Calculated properties

At the r2SCAN level, tetragonal Hf2IrRhMn2Ga2 [No. 115] shows a reflectance at 589 nm of 53.26 %, a refractive index at 589 nm of 3.549, an extinction coefficient at 589 nm of 3.111, a refractive index at 193 nm of 1.739 and an extinction coefficient at 193 nm of 2.375.
At the EAM (force field) level, Ni3Ag2Cu2 [C2/m] (on the lattice of Pd3Ag2Cu2) shows a bulk modulus of 86 GPa.
At the HSE06 level, NaBi2TaO6 [R3] (R3 order with 50% unlike pairs) shows a formation energy of -1.9 eV/atom.
At the PBE level, orthorhombic Sr2Cr3Ge2 [No. 51] shows a largest spin moment on one atom of 2.940 μB.
At the MS2 level, RhAl5 [P4/mmm] shows a density of states within about 0.2 eV of the Fermi level of 0.333 states/eV per atom.
At the PBEsol level, trigonal Ge2MgS2Te [No. 164] shows a volume of 21 Å³/atom.
According to SevenNet-0 (machine-learned potential), BaCuMnSe3 [P21/m] has a formation energy of -0.9 eV/atom.
At the PBEsol level, tetragonal Li3PSe4 [No. 121] shows a bulk modulus of 29 GPa.